Computed values

| compound | case | theory | remark | result |
|---|---|---|---|---|
| bare Si(001) slab with the (2×1) reconstruction | band of the Sn-H stretch of SnH3 bonded to Si (the higher in wavenumber of 2 such; one mode per cell) at the reacting site after the step SnH4(g) → SnH3* + H* (at the two atoms of one dimer (bare Si and bare Si)), cell covering 2.4 square nanometres | PBEsol | not checked against measurements; the product may have lower forms; rough, from few k-points | IR intensity per cell summed over both in-plane directions 22 km/mol |
| CCHCHCCCH$_2$CH$_2$CO(ads) → CCH$_2$CH$_2$CO(ads) + CCHCHC(ads) on Ru(0001) | - | harmonic transition-state theory on optB88-vdW//rev-vdW-DF2 | the same calculation in rev-vdW-DF2 missed its lab check on barriers | log10(k$_f$/s⁻¹) at 200 °C 7.2; log10(k$_f$/s⁻¹) at 300 °C 8.2; log10(k$_f$/s⁻¹) at 400 °C 8.9; log10 k$_b$ (s⁻¹ per site, unit coverages) at 300 °C 1.8 |